First-principles data

Task: estimate the DFT-PBE result for C on the N site (next to 4 Si) in ordered Ge<sub>0.5</sub>Si<sub>2.5</sub>N<sub>4</sub> (space group No. 166) (1 of 16 replaced) (remark: doubtful: it includes the strain energy of another functional's geometry).
Answer: energy of substitution 3.54 eV